[LDA] SnCdO2 [P4mm, no. 99], at p = 1.5 GPa: theoretical energy band gap = 0.3 eV